DFT results

Q: What does mBEEF give for EuZn2SiGe (Cmcm)?
A: The density of states within about 0.4 eV of the Fermi level is 0.408 states/eV per atom, the spin polarisation near the Fermi level is 50.84 % and the largest spin moment on one atom is 6.703 μB.